{"compound": "BaSrMn2O6", "space_group": "P63/mmc", "method": "PBE", "remark": "not the ground state", "largest spin moment on one atom [μB]": 2.688}
{"compound": "O4TiV", "space_group": "#65", "system": "(010)-oriented surface, film 6.5 angstroms in thickness", "method": "PBE", "largest spin moment on one atom [μB]": 1.111}